Q: What does scalar-relativistic LDA give for an isolated pair of neutral Ne and Hf atoms (lowest electronic state found, relative to the separate atoms) (remark: not checked against measurements; lacks spin-orbit coupling, which matters here)?
A: The interaction energy (1.4 Å apart) is 11.93 eV, the interaction energy (1.5 Å apart) is 7.522 eV, the interaction energy (1.6 Å apart) is 4.794 eV, the interaction energy (1.8 Å apart) is 1.992 eV, the interaction energy (2 Å apart) is 0.857 eV and the interaction energy (2.2 Å apart) is 0.376 eV.